Simulation summary

zinc-blende CdTe [F-43m], -2% biaxial strain in the (111) plane | r2SCAN meta-GGA | E_strain: 7.017 meV per atom | average in-plane normal stress (+ tensile, − compressive): -1.492 GPa